Computed values

Q: What does rev-vdW-DF2 give for a freestanding sheet of Ge2SSe (space group Pmc2_1) (1 layer thick)?
A: The EA is 3.50 eV.